crystal & symmetry & case & method & remark & migration barrier [eV] \\
\hline
diamond cubic Si & Fd-3m & Ar migration by the interstitial mechanism, path: the lowest for long-range travel, charge 0 & PBEsol & - & 1.12 \\
C54 TiSi2 & Fddd & Sn migration by the vacancy mechanism, path: the lowest for long-range travel along one line, on Ti's site, paired with a vacancy of Ti & RPBE & not checked against measurements & 3.80 \\